Calculated properties

Crystal, Case, Method, Remark, Result
MoSi2 growth on Si-terminated h-MoSi2(10-11) by thermal ALD with sequential MoOCl4 and Si2H6 pulses, "doses: 10 Pa for 2 s then 100 Pa for 10 s, with 5 s purges", a mean-field microkinetic model on optB88-vdW//rev-vdW-DF2 (worse than guessing on published processes), "this model missed its lab check; some by-products' volatility is assumed; saturation is unsure, as dense layers rebuild the surface; no growth of MoSi2; that may be false, as this functional puts deposition too far uphill; the amount may depend on the film's assumed reach", net growth per cycle (GPC) of Mo at 100 °C 0.00 atoms/nm²; net growth per cycle (GPC) of Si at 100 °C 0.00 atoms/nm²; net growth per cycle (GPC) of Mo at 300 °C -0.0089 atoms/nm²; net growth per cycle (GPC) of Si at 300 °C -0.018 atoms/nm²
Mo deposition on a Mo(321) substrate by thermal ALD with sequential exposures to Mo(η6-ethylbenzene)2 and H2, "doses: 10 Pa for 2 s then 100 Pa for 10 s, with 5 s purges, PhEt: ethylbenzene", a mean-field microkinetic model on RPBE//rev-vdW-DF2 (worse than guessing on published processes), "this model missed its lab check; every site acts as a step edge in the model; the precursor already loosens a ligand as it lands; the model has no sink for the precursor's carbon, so any that stays limits growth; saturation is unsure, as dense layers rebuild the surface; no growth of Mo, with solid C favoured; that may be false, as this functional puts deposition too far uphill; a gap in growth may be false, as a full layer can jam in the model", net growth per cycle (GPC) of Mo at 200 °C 0.00 atoms/nm²
"thermal ALD, film: Mo5Si3, starting surface: Mo5Si3(110), Si-terminated, pulse sequence: MoO2Cl2, SiH2Cl2", "doses: 10 Pa for 2 s then 100 Pa for 10 s, with 5 s purges", a mean-field microkinetic model on optB88-vdW//rev-vdW-DF2 (worse than guessing on published processes), "this model missed its lab check; some by-products' volatility is assumed; saturation is unsure, as dense layers rebuild the surface; no growth of Mo5Si3, with solid SiO2 favoured; that may be false, as this functional puts deposition too far uphill", net growth per cycle (GPC) of Mo at 100 °C 0.00 atoms/nm²; net growth per cycle (GPC) of Si at 100 °C 0.00 atoms/nm²; net growth per cycle (GPC) of Mo at 200 °C 0.00 atoms/nm²; net growth per cycle (GPC) of Si at 200 °C 0.00 atoms/nm²; net growth per cycle (GPC) of Mo at 400 °C 0.00 atoms/nm²; net growth per cycle (GPC) of Si at 400 °C 0.00 atoms/nm²